When the isolated neutral Ar–Br diatomic system (lowest electronic state found, the interaction energy over the bare nuclei's repulsion) is calculated with scalar-relativistic r2SCAN (remark: not checked against measurements), the screening function of the repulsive pair potential at 1.1 Å is 0.0101, the screening function of the repulsive pair potential at 1.2 Å is 0.00732, the screening function of the repulsive pair potential at 1.3 Å is 0.00538, the screening function of the repulsive pair potential at 1.4 Å is 0.00403, the screening function of the repulsive pair potential at 1.5 Å is 0.00309 and the screening function of the repulsive pair potential at 1.6 Å is 0.00235.
When the isolated neutral As–In diatomic system (lowest electronic state found, the interaction energy over the bare nuclei's repulsion) is calculated with scalar-relativistic r2SCAN (remark: not checked against measurements), the screening function of the repulsive pair potential at 0.7 Å is 0.0234, the screening function of the repulsive pair potential at 0.8 Å is 0.0164, the screening function of the repulsive pair potential at 0.9 Å is 0.0113, the screening function of the repulsive pair potential at 1 Å is 0.00768, the screening function of the repulsive pair potential at 1.1 Å is 0.00524 and the screening function of the repulsive pair potential at 1.2 Å is 0.00361.
When the isolated neutral P–Tl diatomic system (lowest electronic state found, the interaction energy over the bare nuclei's repulsion) is calculated with scalar-relativistic r2SCAN (remark: not checked against measurements; lacks spin-orbit coupling, which matters here), the screening function of the repulsive pair potential at 1 Å is 0.00800, the screening function of the repulsive pair potential at 1.1 Å is 0.00561, the screening function of the repulsive pair potential at 1.2 Å is 0.00396, the screening function of the repulsive pair potential at 1.3 Å is 0.00279, the screening function of the repulsive pair potential at 1.4 Å is 0.00194 and the screening function of the repulsive pair potential at 1.5 Å is 0.00132.
We ran scalar-relativistic r2SCAN on the isolated neutral Ca–Lu diatomic system (lowest electronic state found, the interaction energy over the bare nuclei's repulsion) (remark: not checked against measurements) and found that its screening function of the repulsive pair potential at 0.3 Å is 0.120, its screening function of the repulsive pair potential at 0.35 Å is 0.0928, its screening function of the repulsive pair potential at 0.4 Å is 0.0729, its screening function of the repulsive pair potential at 0.45 Å is 0.0571, its screening function of the repulsive pair potential at 0.5 Å is 0.0452 and its screening function of the repulsive pair potential at 0.6 Å is 0.0295.
We ran scalar-relativistic r2SCAN on an isolated pair of neutral Cs and La atoms (lowest electronic state found, the interaction energy over the bare nuclei's repulsion) (remark: not checked against measurements; r2SCAN's free La atom has a configuration that isn't the lowest in CCSD(T)) and found that its screening function of the repulsive pair potential at 2 Å is 0.000529, its screening function of the repulsive pair potential at 2.2 Å is 0.000279, its screening function of the repulsive pair potential at 2.4 Å is 0.000134, its screening function of the repulsive pair potential at 2.6 Å is 5.25e-05, its screening function of the repulsive pair potential at 2.8 Å is 7.12e-06 and its screening function of the repulsive pair potential at 3 Å is -1.72e-05.
We ran scalar-relativistic r2SCAN on an isolated pair of neutral N and Cl atoms (lowest electronic state found, the interaction energy over the bare nuclei's repulsion) (remark: not checked against measurements) and found that its screening function of the repulsive pair potential at 0.35 Å is 0.168, its screening function of the repulsive pair potential at 0.4 Å is 0.137, its screening function of the repulsive pair potential at 0.45 Å is 0.114, its screening function of the repulsive pair potential at 0.5 Å is 0.0964, its screening function of the repulsive pair potential at 0.6 Å is 0.0718 and its screening function of the repulsive pair potential at 0.7 Å is 0.0499.
We ran scalar-relativistic r2SCAN on the isolated neutral Be–Cr diatomic system (lowest electronic state found, the interaction energy over the bare nuclei's repulsion) (remark: not checked against measurements) and found that its screening function of the repulsive pair potential at 0.3 Å is 0.195, its screening function of the repulsive pair potential at 0.35 Å is 0.155, its screening function of the repulsive pair potential at 0.4 Å is 0.126, its screening function of the repulsive pair potential at 0.45 Å is 0.105, its screening function of the repulsive pair potential at 0.5 Å is 0.0878 and its screening function of the repulsive pair potential at 0.6 Å is 0.0621.
When an isolated pair of neutral Kr and Cs atoms (lowest electronic state found, the interaction energy over the bare nuclei's repulsion) is calculated with scalar-relativistic r2SCAN (remark: not checked against measurements), the screening function of the repulsive pair potential at 0.7 Å is 0.0243, the screening function of the repulsive pair potential at 0.8 Å is 0.0170, the screening function of the repulsive pair potential at 0.9 Å is 0.0123, the screening function of the repulsive pair potential at 1 Å is 0.00921, the screening function of the repulsive pair potential at 1.1 Å is 0.00707 and the screening function of the repulsive pair potential at 1.2 Å is 0.00547.
When an isolated pair of neutral Cu and Cd atoms (lowest electronic state found, the interaction energy over the bare nuclei's repulsion) is calculated with scalar-relativistic r2SCAN (remark: not checked against measurements), the screening function of the repulsive pair potential at 0.7 Å is 0.0220, the screening function of the repulsive pair potential at 0.8 Å is 0.0153, the screening function of the repulsive pair potential at 0.9 Å is 0.0108, the screening function of the repulsive pair potential at 1 Å is 0.00769, the screening function of the repulsive pair potential at 1.1 Å is 0.00543 and the screening function of the repulsive pair potential at 1.2 Å is 0.00377.
When the isolated neutral Mn–Pd diatomic system (lowest electronic state found, the interaction energy over the bare nuclei's repulsion) is calculated with scalar-relativistic r2SCAN (remark: not checked against measurements), the screening function of the repulsive pair potential at 2 Å is -0.000230.
When an isolated pair of neutral Ge and Kr atoms (lowest electronic state found, the interaction energy over the bare nuclei's repulsion) is calculated with scalar-relativistic r2SCAN (remark: not checked against measurements), the screening function of the repulsive pair potential at 1.2 Å is 0.00453, the screening function of the repulsive pair potential at 1.3 Å is 0.00333, the screening function of the repulsive pair potential at 1.4 Å is 0.00244, the screening function of the repulsive pair potential at 1.5 Å is 0.00178, the screening function of the repulsive pair potential at 1.6 Å is 0.00129 and the screening function of the repulsive pair potential at 1.8 Å is 0.000665.
We ran scalar-relativistic r2SCAN on the isolated neutral In–I diatomic system (lowest electronic state found, the interaction energy over the bare nuclei's repulsion) (remark: not checked against measurements) and found that its screening function of the repulsive pair potential at 1.4 Å is 0.00204, its screening function of the repulsive pair potential at 1.5 Å is 0.00145, its screening function of the repulsive pair potential at 1.6 Å is 0.00102, its screening function of the repulsive pair potential at 1.8 Å is 0.000449, its screening function of the repulsive pair potential at 2 Å is 0.000115 and its screening function of the repulsive pair potential at 2.2 Å is -7.99e-05.
We ran scalar-relativistic r2SCAN on the isolated neutral Ru–Bi diatomic system (lowest electronic state found, the interaction energy over the bare nuclei's repulsion) (remark: not checked against measurements) and found that its screening function of the repulsive pair potential at 0.4 Å is 0.0623, its screening function of the repulsive pair potential at 0.45 Å is 0.0490, its screening function of the repulsive pair potential at 0.5 Å is 0.0392, its screening function of the repulsive pair potential at 0.6 Å is 0.0263, its screening function of the repulsive pair potential at 0.7 Å is 0.0178 and its screening function of the repulsive pair potential at 0.8 Å is 0.0121.
When an isolated pair of neutral Mg and K atoms (lowest electronic state found, the interaction energy over the bare nuclei's repulsion) is calculated with scalar-relativistic r2SCAN (remark: not checked against measurements), the screening function of the repulsive pair potential at 0.4 Å is 0.133, the screening function of the repulsive pair potential at 0.45 Å is 0.110, the screening function of the repulsive pair potential at 0.5 Å is 0.0899, the screening function of the repulsive pair potential at 0.6 Å is 0.0623, the screening function of the repulsive pair potential at 0.7 Å is 0.0454 and the screening function of the repulsive pair potential at 0.8 Å is 0.0348.
We ran scalar-relativistic r2SCAN on the isolated neutral Mg–Fe diatomic system (lowest electronic state found, the interaction energy over the bare nuclei's repulsion) (remark: not checked against measurements) and found that its screening function of the repulsive pair potential at 1 Å is 0.0125, its screening function of the repulsive pair potential at 1.1 Å is 0.00866, its screening function of the repulsive pair potential at 1.2 Å is 0.00608, its screening function of the repulsive pair potential at 1.3 Å is 0.00435, its screening function of the repulsive pair potential at 1.4 Å is 0.00317 and its screening function of the repulsive pair potential at 1.5 Å is 0.00235.
We ran scalar-relativistic r2SCAN on the isolated neutral Sn–Tl diatomic system (lowest electronic state found, the interaction energy over the bare nuclei's repulsion) (remark: not checked against measurements; lacks spin-orbit coupling, which matters here) and found that its screening function of the repulsive pair potential at 2 Å is 0.000122, its screening function of the repulsive pair potential at 2.2 Å is 1.61e-05, its screening function of the repulsive pair potential at 2.4 Å is -4.86e-05 and its screening function of the repulsive pair potential at 2.6 Å is -8.34e-05.